{"compound": "AlNb3", "space_group": "Immm", "system": "at the lattice parameters of AlW3", "method": "MS1", "density of states N(E) averaged over approximately E_F ± 0.2 eV [states/eV per atom]": 0.975, "avg. Fermi velocity v_F [10⁵ m/s]": 3.588}
{"compound": "Co4Ta2Si3Ge", "space_group": "Amm2", "system": "at the lattice parameters of Co4V2Si3Ge", "method": "r2SCAN", "density of states N(E) averaged over approximately E_F ± 0.2 eV [states/eV per atom]": 0.455}
{"compound": "Hf4C3O", "space_group": "R-3m", "method": "PBEsol", "density of states N(E) averaged over approximately E_F ± 0.2 eV [states/eV per atom]": 0.272}
{"compound": "YPd5Al2", "space_group": "I4/mmm", "method": "optB86b-vdW", "density of states N(E) averaged over approximately E_F ± 0.2 eV [states/eV per atom]": 0.258}
{"compound": "Mo2Ru3", "space_group": "P3m1", "system": "12 GPa", "method": "SCAN", "density of states N(E) averaged over approximately E_F ± 0.2 eV [states/eV per atom]": 0.806}
{"compound": "CaAgSb", "space_group": "P-6m2", "method": "HSE06", "density of states N(E) averaged over approximately E_F ± 0.2 eV [states/eV per atom]": 0.082}
{"compound": "Zr8Cr", "space_group": "I4/mmm", "method": "r2SCAN", "density of states N(E) averaged over approximately E_F ± 0.2 eV [states/eV per atom]": 1.450}
{"compound": "TaW2Re4", "space_group": "I4mm", "method": "HSE06", "density of states N(E) averaged over approximately E_F ± 0.2 eV [states/eV per atom]": 0.538}
{"compound": "Ag5Al4", "space_group": "P-1", "method": "v2-sregTM", "density of states N(E) averaged over approximately E_F ± 0.2 eV [states/eV per atom]": 0.213}
{"compound": "Sc2Nb2Fe2SiGe3", "space_group": "Cm", "system": "(100) biaxial strain, ε = -0.75%", "method": "r2SCAN+SOC", "density of states N(E) averaged over approximately E_F ± 0.2 eV [states/eV per atom]": 0.639}
{"compound": "ordered Sn0.5Ge0.5", "space_group": "C2/m", "method": "PBEsol", "density of states N(E) averaged over approximately E_F ± 0.2 eV [states/eV per atom]": 0.448}
{"compound": "Hf4NbN4", "space_group": "I4/m", "system": "20 GPa", "method": "WC", "density of states N(E) averaged over approximately E_F ± 0.2 eV [states/eV per atom]": 0.316}
{"compound": "HfTiZr4Ga4", "space_group": "P4/m", "method": "rVV10", "density of states N(E) averaged over approximately E_F ± 0.2 eV [states/eV per atom]": 1.080, "DOS spin polarization near E_F [%]": -1.19, "maximum local spin moment [μ_B]": 0.761}
{"compound": "Ag2InBi3", "space_group": "Amm2", "system": "(001) biaxial strain, ε = +1.5%", "method": "r2SCAN+rVV10", "density of states N(E) averaged over approximately E_F ± 0.2 eV [states/eV per atom]": 0.399}
{"compound": "WPd7", "space_group": "I4/mmm", "system": "at 1.5 GPa", "method": "r2SCAN", "density of states N(E) averaged over approximately E_F ± 0.2 eV [states/eV per atom]": 0.691}
{"compound": "Sc3Zn4", "space_group": "I4/mmm", "method": "PBEsol", "density of states N(E) averaged over approximately E_F ± 0.2 eV [states/eV per atom]": 0.870, "Hill shear modulus [GPa]": 46.85, "modulus of elasticity (Hill average) [GPa]": 117.4, "elastic constant C11 [GPa]": 116.3, "elastic constant C12 [GPa]": 48.19, "elastic constant C13 [GPa]": 65.82}
{"compound": "NbMoWSSe5", "space_group": "Cm", "system": "(001) biaxial strain, ε = +1.2%", "method": "GFN1-xTB (tight binding)", "remark": "doubtful: the average over energy may be far from the value at the Fermi level itself, and can even change the other way", "density of states N(E) averaged over approximately E_F ± 0.2 eV [states/eV per atom]": 0.655}
{"compound": "TaCuB", "space_group": "Cmcm", "system": "8 GPa", "method": "r2SCAN+rVV10", "density of states N(E) averaged over approximately E_F ± 0.2 eV [states/eV per atom]": 0.333}
{"compound": "Nb5W4Co", "space_group": "P4/mmm", "system": "+3% biaxial strain in the (100) plane", "method": "WC", "remark": "not the ground state; doubtful", "density of states N(E) averaged over approximately E_F ± 0.2 eV [states/eV per atom]": 0.793}
{"compound": "TiCoCu", "space_group": "I4mm", "system": "7.5 GPa", "method": "AM05", "density of states N(E) averaged over approximately E_F ± 0.2 eV [states/eV per atom]": 0.802, "avg. Fermi velocity v_F [10⁵ m/s]": 2.031, "maximum local spin moment [μ_B]": 0.000}
{"compound": "TiS", "space_group": "P63/mmc", "method": "r2SCAN", "density of states N(E) averaged over approximately E_F ± 0.2 eV [states/eV per atom]": 0.630, "avg. Fermi velocity v_F [10⁵ m/s]": 2.685}
{"compound": "Y2Hf3N4", "space_group": "P-3m1", "system": "at the lattice parameters of Sc2Hf3N4", "method": "HSE06", "remark": "doubtful", "density of states N(E) averaged over approximately E_F ± 0.2 eV [states/eV per atom]": 0.223}
{"compound": "Ti2PdCuGa4", "space_group": "Amm2", "method": "PBEsol", "density of states N(E) averaged over approximately E_F ± 0.2 eV [states/eV per atom]": 0.592}
{"compound": "CoRhAl4", "space_group": "Cmmm", "method": "r2SCAN", "density of states N(E) averaged over approximately E_F ± 0.2 eV [states/eV per atom]": 0.398}
{"compound": "PdAs2O6", "space_group": "P-31m", "method": "PBEsol", "density of states N(E) averaged over approximately E_F ± 0.2 eV [states/eV per atom]": 0.439}
{"compound": "Pt2In", "space_group": "Fm-3m", "system": "15 GPa", "method": "sX-LDA", "density of states N(E) averaged over approximately E_F ± 0.2 eV [states/eV per atom]": 0.154, "avg. Fermi velocity v_F [10⁵ m/s]": 16.11}
{"compound": "Cu2In2O2SSe", "space_group": "P4mm", "system": "at the lattice parameters of Cu2Bi2O2SSe", "method": "rev-vdW-DF2", "density of states N(E) averaged over approximately E_F ± 0.2 eV [states/eV per atom]": 0.345}
{"compound": "PtIrCu2Al6", "space_group": "P3m1", "method": "rSCAN", "density of states N(E) averaged over approximately E_F ± 0.2 eV [states/eV per atom]": 0.198}
{"compound": "Ge2Si2C", "space_group": "Imm2", "system": "(100) plane strained biaxially by -3.6%, remaining dimensions unchanged", "method": "PBEsol", "density of states N(E) averaged over approximately E_F ± 0.2 eV [states/eV per atom]": 0.092, "strain-induced change in total energy [meV per atom]": 36.32, "average in-plane stress (σ_xx + σ_yy)/2 (tensile > 0) [GPa]": -10.27}
{"compound": "CsCl-type CoSi", "space_group": "Pm-3m", "system": "uniaxially strained by -0.5% along [111]", "method": "OFR2", "density of states N(E) averaged over approximately E_F ± 0.2 eV [states/eV per atom]": 0.786, "avg. Fermi velocity v_F [10⁵ m/s]": 2.316, "DOS spin polarization near E_F [%]": -67.22, "maximum local spin moment [μ_B]": 0.693, "strain-induced change in total energy [meV per atom]": 0.261, "σ (uniaxial, tension positive) [GPa]": -1.225}
{"compound": "LaCuAg3Si2", "space_group": "Amm2", "method": "vdW-DF2", "density of states N(E) averaged over approximately E_F ± 0.2 eV [states/eV per atom]": 0.341}
{"compound": "Nb5Ru", "space_group": "Cmmm", "system": "+3% shear strain between [001] and [100]", "method": "PBEsol", "density of states N(E) averaged over approximately E_F ± 0.2 eV [states/eV per atom]": 0.751, "strain-induced change in total energy [meV per atom]": 2.574, "shear stress component [GPa]": 1.598}